{"formula": "ordered Hf0.5Zr0.5O2", "sg": "P21", "case": "(001)-oriented surface, 10.5 Å thick", "xc": "DFT-PBEsol", "surface energy [J/m2]": 2.6}
{"formula": "HfZrTi2N4", "sg": "I4/mmm", "case": "(100) surface, 8.8 Å film", "xc": "DFT-PBEsol", "surface energy [J/m2]": 1.5}
{"formula": "AuIn2", "sg": "Fm-3m", "case": "(111) surface, 3.9 Å film", "xc": "DFT-PBE", "surface energy [J/m2]": 0.5}
{"formula": "fcc copper", "case": "(111)-oriented surface, 4.1 Å thick", "xc": "LDA (VWN)", "remark": "doubtful: it includes the strain energy of another functional's geometry", "surface energy [J/m2]": 1.8, "observed": "Cu (Fm-3m): mean surface energy = 1.78 J/m²"}
{"formula": "AlAu2Sn", "sg": "P-6m2", "case": "(11-20)-oriented surface, 4.1 Å thick", "xc": "DFT-PBEsol", "surface energy [J/m2]": 0.7}
{"formula": "hexagonal molybdenum phosphide", "case": "(11-20)-oriented surface, 9.7 Å thick", "xc": "PET-OMat-S (machine-learned potential)", "surface energy [J/m2]": 2.3}
{"formula": "Rh2S3", "sg": "R-3c", "case": "(0001) surface, 7.9 Å film", "xc": "DFT-PBEsol", "remark": "doubtful: it includes the strain energy of another functional's geometry", "surface energy [J/m2]": 1.2}
{"formula": "indium", "sg": "I4/mmm", "case": "(100)-oriented surface, 8.4 Å thick", "xc": "DFT (LDA)", "remark": "doubtful: it includes the strain energy of another functional's geometry", "surface energy [J/m2]": 0.5, "observed": "In (I4/mmm): mean surface energy = 0.674 J/m² (high temperature, near melting point)"}
{"formula": "Mg2O3Zn", "sg": "Immm", "case": "(001)-oriented surface, 9.0 Å thick", "xc": "rigid-ion Morse (force field)", "surface energy [J/m2]": 2.0}
{"formula": "Al3As2Sb", "sg": "P3m1", "case": "(11-20)-oriented surface, 6.2 Å thick", "xc": "DFT-PBE", "remark": "doubtful: it includes the strain energy of another functional's geometry", "surface energy [J/m2]": 0.7}
{"formula": "PbSeSnTe", "sg": "R3m", "case": "(11-20)-oriented surface, 4.4 Å thick", "xc": "DFT-PBEsol", "surface energy [J/m2]": 0.3}
{"formula": "layered LiO2Ti", "sg": "R-3m", "case": "(11-20)-oriented surface, 5.8 Å thick", "xc": "DFT (LDA)", "remark": "doubtful: it includes the strain energy of another functional's geometry", "surface energy [J/m2]": 2.1}
{"formula": "zinc telluride", "sg": "P63mc", "case": "(10-10)-oriented surface, 11.1 Å thick", "xc": "MACE-MPA-0 (machine-learned potential)", "surface energy [J/m2]": 0.3, "observed": "ZnTe (F-43m): surface energy = 0.56 J/m² ((110) face, fracture energy, fracture experiments)"}
{"formula": "CGeSi2", "sg": "P3m1", "case": "(11-20)-oriented surface, 8.6 Å thick", "xc": "DFT (LDA)", "remark": "doubtful: it includes the strain energy of another functional's geometry", "surface energy [J/m2]": 0.5}
{"formula": "LiMgSn", "sg": "F-43m", "case": "(110)-oriented surface, 6.7 Å thick", "xc": "PET-MAD-S 1.6 (machine-learned potential)", "surface energy [J/m2]": 0.6}
{"formula": "wurtzite mercury telluride", "case": "(10-10)-oriented surface, 16.0 Å thick", "xc": "PBE+D3(BJ)", "remark": "doubtful: it includes the strain energy of another functional's geometry", "surface energy [J/m2]": 0.3}